DFT results

Within PET-OMAD-S (machine-learned potential), tetragonal HfPdRuCu (P4/mmm) (1:1 superlattice) is found to have a Hill shear modulus of 86.12 GPa, a VRH Young's modulus of 223.3 GPa, a c11 of 283.1 GPa, a c12 of 113.0 GPa, a c13 of 150.0 GPa and a c33 of 256.6 GPa.

orthorhombic Ga4Se4TeS (Imm2) (1:1 superlattice) was studied in r2SCAN+rVV10 (remark: doubtful: it includes the strain energy of another functional's geometry), where its formation energy from the elements equals -0.6 eV atom⁻¹.